- SrIn [#221]: r²SCAN+D3(BJ)-ATM ΔH_f -0.54 eV atom⁻¹
- SiClF3 [#36], under 3 GPa pressure: HSE06+D3 atomic volume 15.5 Å³/atom
- Cd3Hg2Zn3S8 [#156], -0.5% uniaxial deformation along [0001]: PBEsol hole eff. mass (directional harmonic avg.) 0.270 m₀, strain energy per atom 0.166 meV per atom, axial stress under uniaxial loading (tensile positive) -0.433 GPa
- WMnFeGa [#216]: AM05 average DOS within approximately ±0.4 eV of the Fermi level 0.412 states/eV per atom